Simulation summary

- Al₄Ga₃InSe₈ (space group P3m1, trigonal), substitutional lead impurity at the gallium site (Pb_Ga) (site 3 of 3), site fraction 1/9: HSE06+D3(BJ) theoretical gap between filled and empty levels 0.092 eV, largest spin moment on one atom 0.140 μB
- cubic InN, substitutional nickel impurity at the indium site (Ni_In), dopant: Ni, 6.25%: LDA theoretical gap between filled and empty levels 0.000 eV
- MoSTe₃Ti (space group P3m1, trigonal): r²SCAN+rVV10 theoretical gap between filled and empty levels 0.062 eV
- c-N₄Zr₃ (space group I4̄3d, cubic), substitutional cobalt impurity at the zirconium site (Co_Zr), site fraction 1/12: HSE06 theoretical gap between filled and empty levels 0.000 eV
- In6N5As (space group Cm), neutral As-on-N antisite (site 2 of 3), 36-atom cell: HSE06 theoretical gap between filled and empty levels 0.028 eV
- NiAs-type MgTe (space group P6₃/mmc, hexagonal), substitutional silicon impurity at the tellurium site (Si_Te), site fraction 1/24: PBEsol theoretical gap between filled and empty levels 0.206 eV
- SnGe11 (space group P31m), neutral Ge vacancy (site 5 of 5), 36-atom cell: PBEsol theoretical gap between filled and empty levels 0.000 eV
- kesterite Cu₂GeTe₄Zn: PBE0 theoretical gap between filled and empty levels 1.321 eV
- CuSb₃Sr₂Zn₂ (space group P6₃/mmc, hexagonal), neutral zinc-on-copper antisite (Zn_Cu), periodic cell with 48 atoms: r²SCAN+rVV10 (remark: doubtful: the moment doesn't fit the electron count, so bands are partly filled on this k-mesh) theoretical gap between filled and empty levels 0.000 eV
- BC₁₅K₁₆ (space group P2, monoclinic): r²SCAN+rVV10 theoretical gap between filled and empty levels 1.373 eV
- stannite-type CdCu₂GeTe₄, substitutional molybdenum impurity at the cadmium site (Mo_Cd), site fraction 1/5: vdW-DF2 (remark: doubtful: the moment doesn't fit the electron count, so bands are partly filled on this k-mesh) theoretical gap between filled and empty levels 0.000 eV
- 4H-Ge (space group P63/mmc), Cr substituting for Ge (site 2 of 2), 1 in 32: HSE06 (remark: doubtful: the moment doesn't fit the electron count, so bands are partly filled on this k-mesh) theoretical gap between filled and empty levels 0.000 eV, net spin moment of the cell 3.492 μB, largest spin moment on one atom 3.533 μB
- Sr2OTe (space group P4/nmm), P substituting for Te, 1 in 8: HISS theoretical gap between filled and empty levels 1.579 eV, net spin moment of the cell 1 μB
- BGaP₂ (space group P3m1, trigonal), neutral phosphorus-on-gallium antisite (P_Ga) (site 1 of 2), periodic cell with 32 atoms: LDA theoretical gap between filled and empty levels 0.000 eV
- BCuS₂ (space group I4̄2d, tetragonal), substitutional rhodium impurity at the copper site (Rh_Cu), site fraction 1/8: HSE06 theoretical gap between filled and empty levels 1.158 eV
- Cd₂HgTe₃ (space group Pmn2₁, orthorhombic), substitutional indium impurity at the cadmium site (In_Cd) (site 1 of 2), site fraction 1/8: LDA theoretical gap between filled and empty levels 0.000 eV
- B2 CoSc, substitutional iridium impurity at the cobalt site (Ir_Co), site fraction 1/16: HSE06 (remark: doubtful: the moment doesn't fit the electron count, so bands are partly filled on this k-mesh) theoretical gap between filled and empty levels 0.000 eV, net spin moment of the cell 4.5 μB, largest spin moment on one atom 1.484 μB
- Co2WSi3 (space group P-4m2), neutral Co-on-Si antisite (site 2 of 3), 24-atom cell: CAM-B3LYP (remark: doubtful: the moment doesn't fit the electron count, so bands are partly filled on this k-mesh) theoretical gap between filled and empty levels 0.000 eV, net spin moment of the cell 2.75 μB, largest spin moment on one atom 2.319 μB
- AsBr₆CdTl (space group P312, trigonal), neutral thallium-on-bromine antisite (Tl_Br), periodic cell with 27 atoms: HSE06 theoretical gap between filled and empty levels 1.770 eV
- InSiTe₃ (space group P3̄1m, trigonal), substitutional molybdenum impurity at the tellurium site (Mo_Te), site fraction 1/18: LDA (remark: doubtful: the moment doesn't fit the electron count, so bands are partly filled on this k-mesh) theoretical gap between filled and empty levels 0.000 eV
- Ge₂STe (space group Pmc2₁, orthorhombic), substitutional aluminum impurity at the germanium site (Al_Ge) (next to 1 S), site fraction 1/16: DD-r²SCANH (remark: doubtful: the step to a band edge, which was taken from another method's bands, may not hold here) theoretical gap between filled and empty levels 0.000 eV
- hexagonal GaTe (space group P6₃/mmc, hexagonal), substitutional beryllium impurity at the tellurium site (Be_Te), dopant: Be, 25%: LDA theoretical gap between filled and empty levels 0.000 eV
- Ba5Au2Bi (space group Fmmm), La substituting for Ba (14-fold site), 1 in 20: PBEsol (remark: doubtful: the moment doesn't fit the electron count, so bands are partly filled on this k-mesh) theoretical gap between filled and empty levels 0.000 eV
- ilmenite-type LiNbO3 (space group R-3), P substituting for O, 1 in 24: HSE06 theoretical gap between filled and empty levels 1.947 eV, net spin moment of the cell 1 μB, largest spin moment on one atom 0.448 μB
- AlCoMn₂ (space group F4̄3m, cubic): mBEEF theoretical gap between filled and empty levels 0.000 eV
- AlGa₃In₄Sb₈ (space group Pm, monoclinic): rSCAN theoretical gap between filled and empty levels 0.113 eV
- stannite Cu₂HgSnTe₄, substitutional lead impurity at the copper site (Pb_Cu), dopant: Pb, 25%: BEEF-vdW theoretical gap between filled and empty levels 0.000 eV
- kesterite Cu2ZnSnSe4 (space group I-4): B1WC theoretical gap between filled and empty levels 0.656 eV
- CdHg₂STe₂ (space group Imm2, orthorhombic): optB88-vdW theoretical gap between filled and empty levels 0.000 eV
- CaTiF5 (space group C2/c): HISS theoretical gap between filled and empty levels 4.835 eV, largest spin moment on one atom 0.770 μB
- BrIN₂Sr₄ (space group R3̄m, rhombohedral), substitutional carbon impurity at the nitrogen site (C_N), site fraction 1/8: HSEsol theoretical gap between filled and empty levels 1.289 eV, net spin moment of the cell 1 μB
- α-PbO2-type O₂Sn (space group Pbcn, orthorhombic), substitutional silicon impurity at the oxygen site (Si_O), site fraction 1/16: HSE06 theoretical gap between filled and empty levels 1.217 eV